Simulation summary

* Si2CN4 in No. 41, Zr_C: DD-RSH-CAM (remark: this charge state isn't settled) shortest Zr–N bond length, q = 0 1.85 Å, off-center displacement of Zr (charge state 0) 1.46 Å, shortest Zr–N bond length, q = -1 1.87 Å, off-center displacement of Zr (charge state -1) 1.33 Å, shortest Zr–N bond length, q = -2 1.88 Å, off-center displacement of Zr (charge state -2) 1.72 Å